hexagonal platinum arsenide PtAs [P63/mmc, #194], (11-20) face, 7.8 Å film by PET-MAD-S 1.6 (machine-learned potential) => E_surf 0.71 J/m^2
rhombohedral Sb, (10-11) face, 7.2 Å film by PBE => E_surf 0.24 J/m^2
tetragonal VCuOTe [P4/nmm, #129], (100) face, 7.2 Å film by PBEsol => E_surf 0.25 J/m^2
CoAgAl4 [R-3m], (11-20) surface, 6.2 Å film by SevenNet-l3i5 (machine-learned potential) => E_surf 1.20 J/m^2
orthorhombic tungsten molybdenum silicide W2MoSi6 [C222, #21], (001) face, 13.2 Å film by LDA (remark: doubtful: it includes the strain energy of another functional's geometry) => E_surf 2.33 J/m^2
hexagonal Ru3Ga intermetallic [P63/mmc, #194], (0001) face, 8.6 Å film by LDA (VWN) (remark: doubtful: it includes the strain energy of another functional's geometry) => E_surf 2.13 J/m^2
Pb2SnTiO6 [I4/m], (100) surface, 5.7 Å film by PBEsol (remark: doubtful: it includes the strain energy of another functional's geometry) => E_surf 0.56 J/m^2
hexagonal palladium bismuth antimonide Pd2BiSb [P-6m2, #187], (11-20) face, 10.5 Å film by WC (remark: doubtful: it includes the strain energy of another functional's geometry) => E_surf 0.83 J/m^2
hexagonal NiS, (10-10) face, 9.0 Å film by PBE => E_surf 0.44 J/m^2
monoclinic tantalum vanadium oxide TaVO5 [P21/m, #11], (010) face, 9.3 Å film by PET-OMAD-S (machine-learned potential) => E_surf 0.71 J/m^2
trigonal tantalum niobium carbide Ta2NbC3 [P-3m1, #164], (10-10) face, 10.9 Å film by LDA (remark: doubtful: it includes the strain energy of another functional's geometry) => E_surf 3.84 J/m^2
tetragonal hafnium cobalt nickel silicide HfCoNiSi2 [I-4m2, #119], (100) face, 3.7 Å film by PBEsol => E_surf 2.37 J/m^2